Formula; Space group; Case; Functional; Remark; E_surf [J m-2]
CoNi3; P6_3/mmc; (0001) surface, 4.0-Å-thick slab; DFT (LDA); doubtful: it includes the strain energy of another functional's geometry; 2.49
MnP-type palladium monogermanide; -; (001) surface, 9.5-Å-thick slab; PET-MAD-S 1.6 (machine-learned potential); -; 1.20
Nb4Ta2C3; C2/m; (110) surface, 9.2-Å-thick slab; PET-OMat-S (machine-learned potential); -; 2.99
ferroelectric lithium tantalate; R3c; (11-20) surface, 10.2-Å-thick slab; CHGNet 0.3.0 (machine-learned potential); -; 0.95
Cd2AsI; R3m; (11-20) surface, 6.7-Å-thick slab; DFT (PBE); doubtful: it includes the strain energy of another functional's geometry; 0.23
Zr2Fe; I4/mcm; (101) surface, 8.3-Å-thick slab; DFT (PBEsol); -; 2.02
half-Heusler LuPtBi; -; (110) surface, 11.8-Å-thick slab; DFT (PBE); -; 0.99
Pt2Mo-type VNi2; Immm; (010) surface, 3.5 Å film; PW91; doubtful: it includes the strain energy of another functional's geometry; 3.09
Zn4SSeTe2; P3m1; (11-20) surface, 4.1 Å film; DFT (PBEsol); -; 0.25
CoAg; R-3m; (11-20) surface, 5.3-Å-thick slab; DFT (PBEsol); -; 1.44
ordered Nb0.5Ta0.5Mo; Fm-3m; (110) surface, 6.8-Å-thick slab; DFT (LDA); doubtful: it includes the strain energy of another functional's geometry; 3.14
antifluorite lithium selenide; Fm-3m; (111) surface, 6.9-Å-thick slab; DFT (PBEsol); -; 0.33
CoNbO4; C2/m; (100) surface, 11.5 Å film; DFT (PBE); doubtful: it includes the strain energy of another functional's geometry; 1.38
Hf2CN; R-3m; (10-10) surface, 3.7-Å-thick slab; DFT (LDA); -; 3.53
NbW; Cmmm; (100) surface, 9.6-Å-thick slab; PW91; doubtful: it includes the strain energy of another functional's geometry; 3.29
HfWO4; Cmmm; (010) surface, 13.9-Å-thick slab; MACE-MPA-0 (machine-learned potential); -; 0.96